DFT results

According to PBE0-D3(BJ)/SMD//B3LYP-D4 with 12 explicit outer waters, the aqueous equilibrium [Mg(H2O)6]²⁺ + C4H4O6²⁻ ⇌ [Mg(C4H4O6)(H2O)5] + H2O (ligand, in any protonation state: L-tartrate) (remark: the same calculation in ωB97M-V/SMD missed its lab check; the method's mean absolute error on like measurements is 2.2 log units) has a common logarithm of the equilibrium binding constant at 25 °C of 5.8.

At the r2SCAN-D4/SMD//B3LYP-D4 with 12 explicit outer waters level, the reaction [Au(H2O)2]⁺ + NO3⁻ ⇌ [Au(NO3)(H2O)] + H2O in water (ligand, in any protonation state: nitrate) (remark: the same calculation in ωB97M-V/SMD missed its lab check; the method's mean absolute error on like measurements is 1.9 log units) shows a common logarithm of the equilibrium binding constant at 25 °C of 0.5.

At the r2SCAN-D4/SMD//B3LYP-D4 with 12 explicit outer waters level, the ligand substitution [Zn(H2O)6]²⁺ + HPO4²⁻ ⇄ [Zn(HPO4)(H2O)5]⁰ + H2O in aqueous medium (ligand, in any protonation state: phosphate) (remark: the same calculation in ωB97M-V/SMD missed its lab check; the method's mean absolute error on like measurements is 1.9 log units) shows a common logarithm of the equilibrium binding constant at 25 °C of 5.4.

According to LC-ωPBE-D3(BJ)/SMD//B3LYP-D4 with no outer waters, the association of the [Cd(H2O)7]²⁺ and C6H5O7³⁻ ions in water to form [Cd(C6H5O7)(H2O)5]⁻ with loss of 2 H2O (ligand, in any protonation state: citrate) (remark: the same calculation in ωB97M-V/SMD missed its lab check; the method's mean absolute error on like measurements is 8.8 log units) has a common logarithm of the equilibrium binding constant at 25 °C of 15.5.

According to ωB97M-V/SMD//B3LYP-D4 with no outer waters, the aqueous-phase ligand substitution step [Zn(H2O)6]²⁺ + C3H4N2 ⇄ [Zn(C3H4N2)(H2O)5]²⁺ + H2O (ligand, in any protonation state: pyrazole) (remark: this method missed its lab check; the method's mean absolute error on like measurements is 8.1 log units) has a common logarithm of the equilibrium binding constant at 25 °C of 1.8 and a standard molar Gibbs energy of reaction at 25 °C of -10.0 kJ mol⁻¹.

At the ωB97M-V/SMD//B3LYP-D4 with 12 explicit outer waters level, the aqueous equilibrium [Fe(CN)3(H2O)3]⁻ + CN⁻ ⇌ [Fe(CN)4(H2O)2]²⁻ + H2O (ligand, in any protonation state: cyanide) (remark: this method missed its lab check; the method's mean absolute error on like measurements is 1.8 log units; a species may have a lower form) shows a common logarithm of the equilibrium binding constant at 25 °C of 5.3 and a standard molar Gibbs energy of reaction at 25 °C of -30.1 kJ mol⁻¹.

At the r2SCAN-D4/SMD//B3LYP-D4 with 12 explicit outer waters level, the association of the [Mg(H2O)6]²⁺ and C6H5O7³⁻ ions in water to form [Mg(C6H5O7)(H2O)3]⁻ with loss of 3 H2O (ligand, in any protonation state: citrate) (remark: the same calculation in ωB97M-V/SMD missed its lab check; the method's mean absolute error on like measurements is 1.9 log units) shows a common logarithm of the equilibrium binding constant at 25 °C of 12.9.

According to r2SCAN-D4/SMD//B3LYP-D4 with 12 explicit outer waters, the aqueous equilibrium [La(H2O)9]³⁺ + Cl⁻ ⇌ [LaCl(H2O)7]²⁺ + 2 H2O (remark: the same calculation in ωB97M-V/SMD missed its lab check; the method's mean absolute error on like measurements is 1.9 log units; a species may have a lower form) has a common logarithm of the equilibrium binding constant at 25 °C of -3.0.

According to ωB97M-V/SMD//B3LYP-D4 with no outer waters, the aqueous equilibrium [In(H2O)6]³⁺ + C10H8N2 ⇌ [In(C10H8N2)(H2O)4]³⁺ + 2 H2O (ligand, in any protonation state: 2,2′-bipyridine) (remark: this method missed its lab check; the method's mean absolute error on like measurements is 8.1 log units) has a common logarithm of the equilibrium binding constant at 25 °C of 12.0 and a standard molar Gibbs energy of reaction at 25 °C of -68.4 kJ mol⁻¹.

According to ωB97M-V/SMD//B3LYP-D4 with no outer waters, the aqueous equilibrium [MnF4(H2O)2]⁻ + F⁻ ⇌ [MnF5]²⁻ + 2 H2O (remark: this method missed its lab check; the method's mean absolute error on like measurements is 8.1 log units) has a common logarithm of the equilibrium binding constant at 25 °C of 8.5 and a standard molar Gibbs energy of reaction at 25 °C of -48.5 kJ mol⁻¹.

At the ωB97M-V/SMD//B3LYP-D4 with 12 explicit outer waters level, the aqueous equilibrium [MoF6(H2O)] + F⁻ ⇌ [MoF7]⁻ + H2O (remark: this method missed its lab check; the method's mean absolute error on like measurements is 1.8 log units) shows a common logarithm of the equilibrium binding constant at 25 °C of 4.4 and a standard molar Gibbs energy of reaction at 25 °C of -24.9 kJ mol⁻¹.

At the LC-ωPBE-D3(BJ)/SMD//B3LYP-D4 with no outer waters level, the displacement of 2 H2O from aqueous [Ru(C2H7NO)(H2O)4]³⁺ by one C2H7NO to form [Ru(C2H7NO)2(H2O)2]³⁺ (ligand, in any protonation state: ethanolamine) (remark: the same calculation in ωB97M-V/SMD missed its lab check; the method's mean absolute error on like measurements is 8.8 log units) shows a common logarithm of the equilibrium binding constant at 25 °C of 15.4.

At the LC-ωPBE-D3(BJ)/SMD//B3LYP-D4 with no outer waters level, [Co(H2O)6]^3+ + C2H6O7P2^2- = [Co(C2H6O7P2)(H2O)4]^+ + 2 H2O (aqueous) (ligand, in any protonation state: 1-hydroxyethane-1,1-diphosphonate) (remark: the same calculation in ωB97M-V/SMD missed its lab check; the method's mean absolute error on like measurements is 8.8 log units) shows a common logarithm of the equilibrium binding constant at 25 °C of 28.5.

At the ωB97M-V/SMD//B3LYP-D4 with no outer waters level, the aqueous 1:1 reaction of [In(H2O)6]³⁺ with the HPO4²⁻ anion yielding [In(HPO4)(H2O)5]⁺ plus H2O (ligand, in any protonation state: phosphate) (remark: this method missed its lab check; the method's mean absolute error on like measurements is 8.1 log units) shows a common logarithm of the equilibrium binding constant at 25 °C of 21.2 and a standard molar Gibbs energy of reaction at 25 °C of -121.3 kJ mol⁻¹.

According to ωB97M-V/SMD//B3LYP-D4 with 12 explicit outer waters plus a DLPNO-CCSD(T) correction found without them, the aqueous equilibrium [Zn(C2H4NO2)(H2O)4]⁺ + C2H4NO2⁻ ⇌ [Zn(C2H4NO2)2(H2O)2] + 2 H2O (ligand, in any protonation state: glycinate) (remark: the same calculation in ωB97M-V/SMD missed its lab check; the method's mean absolute error on like measurements is 2.3 log units) has a common logarithm of the equilibrium binding constant at 25 °C of 4.9.

According to r2SCAN-D4/SMD//B3LYP-D4 with 12 explicit outer waters, the ligand substitution [Mn(H2O)6]²⁺ + C6H4N3⁻ ⇄ [Mn(C6H4N3)(H2O)5]⁺ + H2O in aqueous medium (ligand, in any protonation state: benzotriazole) (remark: the same calculation in ωB97M-V/SMD missed its lab check; the method's mean absolute error on like measurements is 1.9 log units) has a common logarithm of the equilibrium binding constant at 25 °C of 2.3.

According to PBE0-D3(BJ)/SMD//B3LYP-D4 with no outer waters, [Cu(H2O)4]⁺(aq) + C5HF6O2⁻(aq) ⇌ [Cu(C5HF6O2)(H2O)2](aq) + 2 H2O (ligand, in any protonation state: hexafluoroacetylacetonate) (remark: the same calculation in ωB97M-V/SMD missed its lab check; the method's mean absolute error on like measurements is 8.8 log units) has a common logarithm of the equilibrium binding constant at 25 °C of 4.7.

At the PBE0-D3(BJ)/SMD//B3LYP-D4 with 12 explicit outer waters level, [In(H2O)6]^3+ + C4H4O5^2- = [In(C4H4O5)(H2O)3]^+ + 3 H2O (aqueous) (ligand, in any protonation state: L-malate) (remark: the same calculation in ωB97M-V/SMD missed its lab check; the method's mean absolute error on like measurements is 2.2 log units) shows a common logarithm of the equilibrium binding constant at 25 °C of 10.2.

At the r2SCAN-D4/SMD//B3LYP-D4 with no outer waters level, the inner-sphere complexation of [MnCl(H2O)5]²⁺ with Cl⁻ in water to give [MnCl2(H2O)4]⁺ and H2O (remark: the same calculation in ωB97M-V/SMD missed its lab check; the method's mean absolute error on like measurements is 8.8 log units) shows a common logarithm of the equilibrium binding constant at 25 °C of 13.9.

According to ωB97M-V/C-PCM//B3LYP-D4 with no outer waters, the ligand substitution [Fe(H2O)6]²⁺ + C2H3O2⁻ ⇄ [Fe(C2H3O2)(H2O)5]⁺ + H2O in aqueous medium (ligand, in any protonation state: acetate) (remark: the same calculation in ωB97M-V/SMD missed its lab check) has a common logarithm of the equilibrium binding constant at 25 °C of 11.8.

According to DLPNO-CCSD(T)/CBS//B3LYP-D4 plus ωB97M-V/SMD solvation with no outer waters, the anation of [IrCl4(H2O)2]⁻ by Cl⁻ to [IrCl5(H2O)]²⁻ in aqueous media (leaving group H2O) (remark: the same calculation in ωB97M-V/SMD missed its lab check; the method's mean absolute error on like measurements is 9.5 log units) has a common logarithm of the equilibrium binding constant at 25 °C of 4.8.

According to ωB97M-V/SMD//B3LYP-D4 with 12 explicit outer waters, the aqueous-phase ligand substitution step [Cu(H2O)6]²⁺ + NH2OH ⇄ [Cu(NH2OH)(H2O)5]²⁺ + H2O (ligand, in any protonation state: hydroxylamine) (remark: this method missed its lab check; the method's mean absolute error on like measurements is 1.8 log units) has a common logarithm of the equilibrium binding constant at 25 °C of 4.3 and a standard molar Gibbs energy of reaction at 25 °C of -24.6 kJ mol⁻¹.

At the PBE0-D3(BJ)/SMD//B3LYP-D4 with no outer waters level, the anation of aqueous [GaCl3(H2O)] by Cl⁻ to give [GaCl4]⁻ and H2O (remark: the same calculation in ωB97M-V/SMD missed its lab check; the method's mean absolute error on like measurements is 8.8 log units) shows a common logarithm of the equilibrium binding constant at 25 °C of 13.2.

According to r2SCAN-D4/SMD//B3LYP-D4 with no outer waters, the aqueous equilibrium [Pt(H2O)4]²⁺ + C3H4N2 ⇌ [Pt(C3H4N2)(H2O)3]²⁺ + H2O (ligand, in any protonation state: pyrazole) (remark: the same calculation in ωB97M-V/SMD missed its lab check; the method's mean absolute error on like measurements is 8.8 log units) has a common logarithm of the equilibrium binding constant at 25 °C of 13.7.

At the LC-ωPBE-D3(BJ)/SMD//B3LYP-D4 with no outer waters level, the aqueous equilibrium [Ru(H2O)6]³⁺ + F⁻ ⇌ [RuF(H2O)5]²⁺ + H2O (remark: the same calculation in ωB97M-V/SMD missed its lab check; the method's mean absolute error on like measurements is 8.8 log units) shows a common logarithm of the equilibrium binding constant at 25 °C of 20.8.

At the PBE0-D3(BJ)/SMD//B3LYP-D4 with 12 explicit outer waters level, the displacement of 3 H2O from [Ca(H2O)8]²⁺(aq) by C4H4O6²⁻(aq) to form [Ca(C4H4O6)(H2O)5](aq) (ligand, in any protonation state: L-tartrate) (remark: the same calculation in ωB97M-V/SMD missed its lab check; the method's mean absolute error on like measurements is 2.2 log units) shows a common logarithm of the equilibrium binding constant at 25 °C of 8.9.

According to PBE0-D3(BJ)/SMD//B3LYP-D4 with no outer waters, the aqueous 1:1 reaction of [Ga(H2O)6]³⁺ with the C4H4O4²⁻ anion yielding [Ga(C4H4O4)(H2O)5]⁺ plus H2O (ligand, in any protonation state: succinate) (remark: the same calculation in ωB97M-V/SMD missed its lab check; the method's mean absolute error on like measurements is 8.8 log units) has a common logarithm of the equilibrium binding constant at 25 °C of 23.3.

According to PBE0-D3(BJ)/SMD//B3LYP-D4 with 12 explicit outer waters, the aqueous-phase ligand exchange equilibrium [Ti(H2O)6]³⁺ + NH3 ⇄ [Ti(NH3)(H2O)5]³⁺ + H2O (remark: the same calculation in ωB97M-V/SMD missed its lab check; the method's mean absolute error on like measurements is 2.2 log units) has a common logarithm of the equilibrium binding constant at 25 °C of 2.2.

At the PBE0-D3(BJ)/SMD//B3LYP-D4 with no outer waters level, the aqueous equilibrium [Cu(CN)3]²⁻ + CN⁻ ⇌ [Cu(CN)4]³⁻ (ligand, in any protonation state: cyanide) (remark: the same calculation in ωB97M-V/SMD missed its lab check; the method's mean absolute error on like measurements is 8.8 log units) shows a common logarithm of the equilibrium binding constant at 25 °C of 0.9.

According to r2SCAN-D4/SMD//B3LYP-D4 with 12 explicit outer waters, the displacement of 3 H2O from aqueous [Ru(H2O)6]³⁺ by one C4H13N3 to form [Ru(C4H13N3)(H2O)3]³⁺ (ligand, in any protonation state: diethylenetriamine) (remark: the same calculation in ωB97M-V/SMD missed its lab check; the method's mean absolute error on like measurements is 1.9 log units) has a common logarithm of the equilibrium binding constant at 25 °C of 28.3.

According to r2SCAN-D4/SMD//B3LYP-D4 with no outer waters, the complexation equilibrium [Sr(H2O)9]²⁺ + C2H4NO2⁻ ⇌ [Sr(C2H4NO2)(H2O)7]⁺ + 2 H2O in water (ligand, in any protonation state: glycinate) (remark: the same calculation in ωB97M-V/SMD missed its lab check; the method's mean absolute error on like measurements is 8.8 log units) has a common logarithm of the equilibrium binding constant at 25 °C of 5.5.

At the PBE0-D3(BJ)/SMD//B3LYP-D4 with 12 explicit outer waters level, the aqueous equilibrium [Ni(H2O)6]²⁺ + C3H4N2 ⇌ [Ni(C3H4N2)(H2O)5]²⁺ + H2O (ligand, in any protonation state: pyrazole) (remark: the same calculation in ωB97M-V/SMD missed its lab check; the method's mean absolute error on like measurements is 2.2 log units) shows a common logarithm of the equilibrium binding constant at 25 °C of 5.3.